DFT results

[r²SCAN] interstitial Li near the a-HfO2/a-In3GaZn2O8 interface, 0.3 Å into the amorphous In3GaZn2O8 from interface 2, bonded to 4 O + 1 Zn at charge +1 (remark: one site in one model; shallow levels aren't counted): thermodynamically stable charge state for all Fermi levels in the gap of amorphous In3GaZn2O8 = 1 e